DFT results

According to DFT-PBE, marcasite FeTe2 (remark: doubtful: the gap is so narrow that the bands may be crossed or inverted) has a calculated smallest direct gap of 0.600 eV.
At the PET-OMat-S (machine-learned potential) level, BaAl2HfO6 (space group P4/mmm) shows a bulk modulus of 187 GPa.
At the PET-OMat-S (machine-learned potential) level, CuTa (space group Pm-3m) (remark: without LO-TO splitting) shows a highest zone-center phonon frequency of 155 cm-1.
According to DFT-PBE, HgZnSeTe (space group R3m) (+1.2% biaxial strain in the (0001) plane) has a lattice constant a of 4.453 Å, a lattice constant c of 21.27 Å, a density of 6.444 g/cm³, a mean distance to the nearest neighbour of 2.595 Å, a shortest distance from Se to its first shell of neighbours of 2.472 Å and a longest distance from Se to its first shell of neighbours of 2.733 Å.